amorphous SiO2 with a surface OH density of 4.1 nm⁻², band of the bend of OH bonded to Si (mixed with the Si-O stretch of OH bonded to Si; motion of the slab's own bonds; the 3rd highest in wavenumber of 3 such; one mode per cell) at the reacting site after the step O-H* + SiH3(NiPr2) → O-SiH3* + HNiPr2, A_cell = 1.5 nm² by DFT-PBEsol (remark: not checked against measurements; one small patch, and a learned potential made the glass; the product may have lower forms; rough, from few k-points) -> infrared intensity (per cell, summed over both in-plane directions) 360 km/mol
wurtzite aluminium nitride, tungsten at the aluminum position (W_Al), q = +2, 1 unpaired spin, defect density 1e20 cm⁻³, without phonon-carrier scattering by r2SCAN + T-matrix and Boltzmann transport (remark: this method missed its lab check on dopants that give free carriers; the defect's scattering is probably a little low; leaves out scattering by the defect's spin or reorientation; the force constants are rough) -> lattice thermal conductivity at 300 K (perpendicular to c) 89.0 W/(m K), lattice thermal conductivity at 300 K (along c) 95.1 W/(m K)
HCl-mediated Ga–As bond scission in the GaAs model cluster Ga(OH)2(H2O)-AsH2 in water, pathway with the new ligand coordinating to the metal first, 3 additional explicit waters, preformed etchant complex at 1 mol/L by ωB97M-V/SMD//B3LYP-D4 (remark: this method missed its lab check; the metal has fewer neighbors than in many solids, so may react far more easily than its film; the metal may hold too few waters; ωB97M-V's barriers on metals are below measured ones) -> gas-phase electronic part of the Gibbs energy barrier at 25 °C 107.3 kJ/mol, continuum solvation part of the Gibbs energy barrier at 25 °C -23.1 kJ/mol, zero-point part of the Gibbs energy barrier at 25 °C -10.8 kJ/mol, thermal enthalpy part of the Gibbs energy barrier at 25 °C -3.7 kJ/mol, entropic (-TΔS) part of the Gibbs energy barrier at 25 °C 11.5 kJ/mol
amorphous In-Ga-Zn oxide (In:Ga:Zn = 3:1:1), Zn atom (bonded to 4 O; 2.29 Å from the defect) at interstitial H (charge +1; as a hydroxyl; nearest metals Zn at 2.3 Å, In at 2.6 Å, In at 2.6 Å, In at 2.6 Å and In at 3.0 Å) by LAK on r2SCAN geometries (remark: such values missed their lab check; a learned potential made the glass; the structure isn't a minimum in HSE06; includes a lasting rearrangement of the glass) -> quadrupole coupling C_Q of ⁶⁷Zn 17.7 MHz
GaN(0001), with three Cl for every four top Ga atoms, ligand transfer Cl* + Hacac → acac* + HCl, which hands acac to a top Ga atom (originally bonded to 3 N and 2 Cl), 1.05 nm² cell by r2SCAN+rVV10 (remark: the polar slab has an unscreened field) -> zero-point correction to the adsorption energy before reaction 0 eV
amorphous InGaZnO4 of low density (5.24 g/cm³), O vacancy holding one H (charge 0; with one electron trapped on metals) by LAK on r2SCAN geometries (remark: not checked against measurements; a learned potential made the glass; such forms are almost never the stable ones; some sites may ionize in a larger cell; some sites aren't minima in HSE06; some sites have a separate and much higher structure than the next lower charge's) -> standard deviation of the whole ESR pattern from In, Ga and H hyperfine splittings (mean over 29 sites) 344.6 mT, standard deviation of the whole ESR pattern from In, Ga and H hyperfine splittings (lowest of 29 sites) 41.3 mT, standard deviation of the whole ESR pattern from In, Ga and H hyperfine splittings (highest of 29 sites) 759.1 mT, scatter (1σ) of the standard deviation of the whole ESR pattern from In, Ga and H hyperfine splittings (over 29 sites) 257.7 mT
the reaction SiH3Cl* → SiH2Cl* + H* on Si-terminated MnP-type RhSi(011) (axes b < a < c) precovered with 4.4 CH2CHCH2 per nm², 1.58 nm² cell by optB88-vdW//rev-vdW-DF2 (remark: the same calculation in rev-vdW-DF2 missed its lab check on clean surfaces' barriers; an adsorbed state may be short-lived; the layer rearranges into a higher form than its reference, and a lower one may exist; DFT didn't follow the whole path) -> activation barrier from the adsorbed reactant 0.89 eV
acetylacetonate loss Ir(acac)(CO)2* → Ir(CO)2* + acac* over Ir(111) carrying a preadsorbed Al layer of 11.2 per nm², 1.61 nm² cell, acac: acetylacetonate by harmonic transition-state theory on rev-vdW-DF2 (remark: this method missed its lab check on clean surfaces' barriers; the surface itself rearranges; the layer rearranges into a higher form than its reference, and a lower one may exist; the search may have missed a lower arrangement of the layer; no saddle was found on the path; may be too fast, as any rise to the separated fragments isn't counted) -> log10 of the reaction probability per collision from the gas (300 °C) 0.0
near-interface Al dangling bond with three N back bonds for Si3N4 on polar-oriented Al0.25Ga0.75N, 0.7 Å into the Al0.25Ga0.75N from interface 1, the metal face, (0001), of Al0.25Ga0.75N against Si3N4, total charge 0, reaction: Al• + H2 → Al-H + H by RPBE (remark: one path at one site in one model; not checked against measurements) -> reaction energy from separated reactants to separated products 1.24 eV
trigonal Ni2Al3 in #164, rhodium diffusion via vacancies, Ni-site substitutional–vacancy pair, vacancy also on the Ni site by DFT (r2SCAN) (remark: not checked against measurements; activation energies built on it missed their lab check) -> migration barrier (within the (001) plane) 2.75 eV, upper bound on the migration barrier (in all three dimensions) 2.82 eV, top of the highest hop in which the guest moves (above the lowest guest-vacancy pair) 2.75 eV
amino-functionalized (001) facet of monoclinic-phase HfO2, carrying 3.8 NH2 bridges and 3.8 OH bridges per nm², O atom (in HO2; bonded to H and O; donating an H bond to O) of reacted O3 (split into HO2 (with H from the slab, on Hf) and H2NO (with NH2 from the slab, with no bond to the surface)), surface coverage 0.95 nm⁻² by r2SCAN on r2SCAN+rVV10 geometries (remark: the surface is metastable, as it has a lower form; other products may be lower; less sure, as electrons probably drifted into a level that the hole pulls down) -> Bader charge of O (with the core hole, counting its charge) -0.36 e, adsorbate's gain of Bader electrons with the core hole (which overstates the charge transfer) 0.34
corundum (aluminum(III) oxide), yttrium at the aluminum position complexed with yttrium at the aluminum position (Y_Al–Y_Al), charge -1, spin 1/2, about C1 symmetry, nucleus: Al with 6 O at 1.79 to 2.05 Å, 4.91 Å from the atom with the most spin by PBEsol on HSE06 geometries (remark: the isotropic part lacks core polarization) -> isotropic ²⁷Al hyperfine coupling a 65.0 MHz, axial ²⁷Al hyperfine coupling b (A∥ = a + 2b) 1.62 MHz